Simulation summary

Crystal  Space group  Theory  Result
ordered Ba0.25Sr0.75I2  R-3m, No. 166  r2SCAN+rVV10  formation energy from the elements -1.94 eV per atom
Sr2AgGa2  C2/m  DFT-r2SCAN  real part of the dielectric function at 633 nm -4.4; imaginary permittivity ε″ at 633 nm 15